- clean Ag(111), etch step SF6(g) → 3 F (each on 2 Ag) + SF3 (near the surface, with no covalent bond to it), where the SF3 is held as a cation (SF6 breaking its S-F bond), 1.15 nm² cell: r2SCAN+rVV10 (remark: a structure isn't fully relaxed) Bader charge of the reacting Ag at the TS 0.11 e, Bader charge of the reacting S at the TS 3.10 e, Bader charge of the reacting F at the TS -0.60 e